DFT results

## monoclinic AuSn4 (C2/c, No. 15), neutral N interstitial, 30 atoms per supercell
PBEsol results
mean density of states in a window of roughly ±0.4 eV centred on EF: 0.400 states/eV per atom

## trigonal Pt2Al3 (P-3m1, No. 164), neutral interstitial Pt, 30 atoms per supercell
r2SCAN results
remark: doubtful
mean density of states in a window of roughly ±0.4 eV centred on EF: 0.183 states/eV per atom

## CoNi2Si3Ge3 (Imm2)
rSCAN results
mean density of states in a window of roughly ±0.4 eV centred on EF: 0.242 states/eV per atom

## Ti2AlC MAX phase, neutral Al antisite on the Ti site, 32 atoms per supercell
r2SCAN results
mean density of states in a window of roughly ±0.4 eV centred on EF: 0.366 states/eV per atom